Computed values

With AK13, we obtain for C2H6N10S2 (P-1, No. 2) a calculated smallest direct gap of 2.756 eV.
With optB86b-vdW, we obtain for tetragonal CHN (I4mm) (at 4 GPa) a calculated smallest direct gap of 5.572 eV.
Calculations on Al3B2Sb5 (I-4m2, No. 119) (-1.5% isotropic strain within the (001) plane) with LAK yield a calculated smallest direct gap of 0.614 eV.
With DD-PBE0, we obtain for C6H8B2Te4 (P-1, No. 2) a calculated smallest direct gap of 3.104 eV.
Calculations on BaLaO6I (P312, No. 149) (at the lattice parameters of BaLuO6I) with MN12-SX yield a calculated smallest direct gap of 4.047 eV.
With TPSSh, we obtain for gallium oxide (Pnma, No. 62) (+2.25% uniaxial deformation along [100], cell otherwise fixed) a calculated smallest direct gap of 2.724 eV. In the lab, unstrained Ga2O3 (β, monoclinic, C2/m) shows a smallest direct gap of 4.76 eV.
Calculations on SnCd4S3Se2 (C2/m) with hybrid DFT (HSE06) yield a calculated smallest direct gap of 1.772 eV.
Calculations on post-perovskite CaPtO3 with GLLB-SC yield a calculated smallest direct gap of 2.425 eV.
Calculations on As2SSe2 (C2/m, No. 12) (under 0.5 GPa pressure) with r2SCAN+D3(BJ) yield a calculated smallest direct gap of 0.912 eV.
Calculations on Na3BrI2 (Imm2, No. 44) with DFT (PBEsol) yield a calculated smallest direct gap of 3.626 eV.
With DD-r2SCANH, we obtain for ordered BBr1.5I1.5 (P-6, No. 174) (under 1 GPa pressure) a calculated smallest direct gap of 4.828 eV.
With TASK, we obtain for MgCu2SiTe3S (Pc) a calculated smallest direct gap of 1.853 eV.
With hybrid DFT (HSE06), we obtain for thoreaulite (SnTa2O6) a calculated smallest direct gap of 3.018 eV and a median energy of the optical transitions of 7.236 eV.
With hybrid DFT (HSE06), we obtain for BaAlCuTe2Se (Cmc21, No. 36) a calculated smallest direct gap of 0.835 eV.
Calculations on potassium hexachlorocadmate (R-3c, No. 167) (-1.5% isotropic strain within the (0001) plane) with revM06 yield a calculated smallest direct gap of 7.091 eV.
Calculations on C3H12GaN (R3m) with M06 yield a calculated smallest direct gap of 7.428 eV.